t-phase HfO2 (P42/nmc) with 12.5% La (cation-site basis) and 3.12% compensating O vacancies (O-site basis), coherent with the (001) plane of the polar phase at -2% biaxial strain, in its own most stable orientation, one SQS supercell (Hf28La4O62) by r2SCAN (remark: not checked against measurements; the tetragonal cell is distorted, and is tetragonal only on average) → average high-frequency dielectric constant ε_∞ 4.65
bare TiN(100), Cl atom (bonded to Ti of the surface; one of 2 alike) of the adsorbed product of the step MoO2Cl* → MoO2* + Cl* (earlier: MoO2Cl2 dissociates at its bond to Cl), coverage 0.86 per nm² by RPBE ΔSCF on r²SCAN+rVV10 geometries (remark: its lab check passed, but had no case like this; the product may have lower forms) → Cl 2p3/2 BE (vs. E_F, one-point calibration to experiment) 197.94 eV
low-density non-crystalline InGaZnO4 (mass density 5.53 g/cm³), O atom (bonded to 1 In and 2 Ga; 3.00 Å from the defect) at interstitial H (charge -1; as H on metal; nearest metals In at 1.9 Å, In at 2.0 Å, Zn at 2.2 Å, Ga at 3.2 Å and Zn at 3.3 Å) by LAK on r²SCAN geometries (remark: such values missed their lab check; a learned potential made the glass; usually not the lowest form at this charge; the sign means little, as η is near 1) → C_Q (e²qQ/h) of ¹⁷O 4.44 MHz
bare (110) face of molybdenum, reaction [CH3S]* + Mo(CO)6 → [CH3S]Mo(CO)5* + CO at a full inhibitor layer of methanethiol (bound by MeSH → CH3S* + ½ H2; 7.8 per nm²), surface cell area 1.54 nm², p = 10 Pa by transition-state theory on rev-vdW-DF2//r²SCAN+rVV10 (remark: not checked against measurements; a product has no bond to the surface, and might desorb; from a constrained structure, not a true saddle; with estimated vibrations) → log10 of the rate constant of the reverse reaction in s⁻¹ at 250 °C 4.0
the gas-phase ion-pair formation e⁻ + C2F5I → CF3CFI⁺ + F⁻ + e⁻, parent molecule: pentafluoroiodoethane by B2GP-PLYP-D3(BJ)//ωB97X-D3(BJ) (remark: not checked against measurements) → thermochemical threshold at 0 K 9.97 eV
copper (Fm-3m, cubic), interstitial B paired with Mo substituting for Cu, 4.11 Å pair in a 108-site cell, 1 host atom common to both first shells, B–Cu coordination number 6 by RPBE on rescaled r²SCAN geometries (remark: not checked against measurements; the lone B has another site of nearly the same energy) → E_bind (> 0 attractive, < 0 repulsive) 0.049 eV
solid C6H20N4Si (SMILES CN(C)N[Si](C)(C)NN(C)C), molecular crystal in the P-1 structure, primitive cell of 2 formula units by rev-vdW-DF2 (remark: this method missed its lab check on differences between like compounds; this functional's sublimation energies depend on the pseudopotentials) → static sublimation energy without vibrational contributions 93.7 kJ/mol, Δ_subH at 298 K 87.0 kJ/mol, rigid-molecule static sublimation energy (in-crystal molecular geometry) 100.4 kJ/mol, single-molecule energy change on optimisation in vacuo from the solid-state geometry -6.7 kJ/mol
amorphous Si2N2O functionalized with NH2 at 1.7/nm², OH at 3.4/nm² and NH at 3.4/nm², reaction N-H* + MoOCl4 → N-MoOCl3* + HCl, simulation cell cross-section 1.18 nm² by HSE06-D3(BJ)//r²SCAN+rVV10 (remark: not checked against measurements; its edge-sharing tetrahedra may be unusually reactive; one patch of a glass that a learned potential made; other bonds change too; the slab has a lower form) → reaction energy to the adsorbed products, relative to the separated reactants -0.64 eV, reaction energy between isolated reactants and isolated products -0.33 eV, by-product desorption energy 0.31 eV
gaseous SbOF3⁺, doublet, cation of: trifluorooxoantimony by ωB97X-D3(BJ) → ZPVE 0.234 eV, highest harmonic vibrational frequency 784 cm^-1
an isolated pair of neutral B and W atoms, lowest electronic state found, spin-unrestricted by scalar-relativistic Hartree-Fock (remark: unlike r2SCAN's) → excess of α over β electrons at an interatomic distance of 0.6 Å 3, excess of α over β electrons at an interatomic distance of 0.7 Å 3, excess of α over β electrons at an interatomic distance of 1.3 Å 3, excess of α over β electrons at an interatomic distance of 1.4 Å 3, excess of α over β electrons at an interatomic distance of 1.5 Å 3, excess of α over β electrons at an interatomic distance of 1.8 Å 5
low quartz (silicon dioxide), magnesium–fluorine complex (Mg(Si)–F(O)), charge 0, spin 1/2, about C1 symmetry, nucleus: F with 1 Si at 1.63 Å and 1 Mg at 1.95 Å, part of the defect, 2.98 Å from the atom with the most spin by r²SCAN on HSE06 geometries (remark: HSE06, which gave the structure, may spread the hole too far) → atomic spin population (Voronoi partitioning) -0.001 electrons
gas-phase reaction WO2(NEt2)2 → WO2(NEt2) + NEt2 by a collision-limit estimate on r²SCAN-D4//PBE0-D3(BJ) (remark: not checked against measurements) → log10 of the upper-bound first-order rate constant (s⁻¹) in the high-pressure limit at 200 °C -17.8, log10 of the upper-bound first-order rate constant (s⁻¹) in the high-pressure limit at 300 °C -11.1, log10 of the upper-bound first-order rate constant (s⁻¹) in the high-pressure limit at 400 °C -6.4
free pair of neutral vanadium and chromium atoms, projectile: Cr, target: V at rest, energy: lab frame, scattering: classical, potential: repulsive part, state: lowest found by scalar-relativistic r²SCAN (remark: not checked against measurements) → nuclear stopping cross section per target atom at a projectile energy of 202 eV 279 eV Å², nuclear stopping cross section per target atom at a projectile energy of 606 eV 533 eV Å², nuclear stopping cross section per target atom at a projectile energy of 2021 eV 994 eV Å², nuclear stopping cross section per target atom at a projectile energy of 6062 eV 1480 eV Å²
beta-trisilicon tetranitride (P6_3/m, hexagonal), vacant nitrogen site, N sublattice position coordinated by 3 Si atoms, mean separation 1.74 Å, total spin magnetization 1 μB (charge state 0), 0 μB (charge state -1), metastable state of the 0 defect by HSE06 → transition level ε(0/-) measured from the VBM 2.96 eV, transition level ε(0/-) measured down from the CBM 2.81 eV
indium gallium oxide (amorphous, 1 In per 1 Ga), O atom (bonded to 2 In and 1 Ga; 3.46 Å from the defect) at interstitial H (charge -1; as H on metal; nearest metals Ga at 1.6 Å, In at 1.8 Å, Ga at 3.3 Å, In at 3.3 Å and In at 3.5 Å) by r2SCAN (remark: such values missed their lab check; a learned potential made the glass; usually not the lowest form at this charge; includes a lasting rearrangement of the glass) → C_Q (e²qQ/h) of ¹⁷O 5.12 MHz, EFG tensor asymmetry 0.19
hexagonal cadmium(II) selenide, cobalt interstitial by r²SCAN+rVV10 → minimum Co–Se interatomic distance in charge state +2 2.42 Å, minimum Co–Se interatomic distance in charge state +1 2.42 Å